Calculated properties

With HSE06, we obtain for Mn at the Nb position in NbFe₄Rh (F-43m) (site fraction 1/4) (remark: doubtful) a substitution energy of 0.18 eV. Calculations on a (10-10)-oriented Mg₃Y₃AuCu₂ surface (P-62m) (film thickness 12.8 Å) with HSE12 (remark: doubtful: it includes the strain energy of another functional's geometry) yield a surface energy per unit area of 1.25 J/m². With LDA, we obtain for In2AlPSb2 (P3m1) a calculated gap between the highest occupied and lowest unoccupied levels of 0.000 eV. Calculations on Pb substituting for In in Ti2In (I4/mmm) (1 in 9) with HSE06 yield a substitution energy of 0.31 eV. Calculations on a neutral vacancy on the Ag sublattice in Co₄Ni₃Ag (P2/m) (supercell of 32 atoms) with r2SCAN yield a density of states within about 0.4 eV of the Fermi energy of 0.921 states/eV per atom, an electron spin polarization in an energy window around EF of -70.18 %, a total spin moment per cell of 39.18 Bohr magnetons and a maximum atom-resolved spin moment of 2.078 Bohr magnetons. With MACE-MPA-0 (machine-learned potential), we obtain for a neutral vacancy on the Te sublattice (site 3 of 7) in Nb₃WSeTe₇ (Cm) (supercell size: 36 atoms, reference: pure elements) (remark: doubtful: it includes the strain energy of another functional's geometry) a defect formation energy of 1.88 eV. With r2SCAN, we obtain for a neutral O vacancy (next to 2 Mn and 1 Pd) in MnPdO4 (P21/c) (36-atom cell) a total spin moment per cell of 0.000 Bohr magnetons and a maximum atom-resolved spin moment of 2.973 Bohr magnetons. With LDA, we obtain for a (101)-oriented Mg₂Y₃Sc surface (P4/mmm) (film thickness 13.9 Å) a density of states within about 0.2 eV of the Fermi energy of 1.607 states/eV per atom. Calculations on Al at the Mg position in MgZr₄Cu (P4/mmm) (site fraction 1/4) with r2SCAN+SOC yield a density of states within about 0.4 eV of the Fermi energy of 0.828 states/eV per atom. With PBEsol, we obtain for a (101) film of CuInSn (about 11 Å thick ({111} on the underlying cubic axes), with Bi for the outermost In) a mean nearest-neighbor separation of 2.722 angstrom, an out-of-plane distance between the outermost atoms of 9.391 angstrom and a distance from a substituted site to the nearest host atom in the film of 2.793 angstrom. Calculations on a (101)-oriented film of CaY₄Pt₅ (≈10-Å-thick layer, film plane {510} in the underlying cubic frame, outermost Pt exchanged for Ni) with N12 yield a work function Φ of 3.27 eV. With WC, we obtain for SrPbTa₂O₇ (C2) (remark: doubtful: it includes the strain energy of another functional's geometry) an energy of mixing ΔE_mix (reference states: Sr₂Ta₂O₇ and Pb₂Ta₂O₇, both in space group C2/m) of -1.921 meV atom⁻¹. With rVV10, we obtain for AcFBrI (R3m) (remark: doubtful) a harmonic average of the effective mass of holes over crystal directions of 0.903 m0. Calculations on Cu at the Au position in ZrAu₂Ga (Fm-3m) (site fraction 1/16) with r2SCAN+D3(BJ)+SOC yield a density of states within about 0.4 eV of the Fermi energy of 0.315 states/eV per atom. With PBEsol, we obtain for a (111)-oriented Ni₈N surface (Fm-3m) (film thickness 16.4 Å) a total magnetic moment per atom of 0.28 μ_B/atom. With mBJ, we obtain for AlGaSbAs (Cmmm) a calculated E_gap of 0.93 eV. Calculations on Ta₂V₂CN₃ (P3m1) with r2SCAN yield a density of states within about 0.4 eV of the Fermi energy of 0.644 states/eV per atom. Calculations on Ag at the Pt position in Pt₃In₂ (P6₃/mmc) (site fraction 1/24) with r2SCAN yield a substitution energy of 0.85 eV. With r2SCAN, we obtain for a neutral vacancy on the Cu sublattice in SrMg₃Cu (P2₁/m) (supercell of 60 atoms) a density of states within about 0.4 eV of the Fermi energy of 0.518 states/eV per atom. Calculations on Sr₆SnGeO₂ (Imm2) with HSE06 yield a heat of formation of -1.53 eV/atom. With HSE06, we obtain for a (100)-oriented film of YCo₂BGe (ca. 7 Å thick, in the ordered crystal's own setting, outermost Co sites occupied by Ni) a work function Φ of 3.55 eV. Calculations on a neutral Mg-on-Zn antisite (site 1 of 2) in MgZn3Si2O8 (C2) (28-atom cell, from the pure elements) with LDA (remark: doubtful: it includes the strain energy of another functional's geometry) yield a defect formation energy of -2.73 eV. Calculations on a neutral vacancy on the Hf sublattice in HfAuAl (P31m) (supercell of 27 atoms) with r2SCAN yield a density of states within about 0.4 eV of the Fermi energy of 0.391 states/eV per atom. Calculations on S at the Br position in ScIBr (P2₁/m) (site fraction 1/8) with rVV10 yield a substitution energy of -0.74 eV.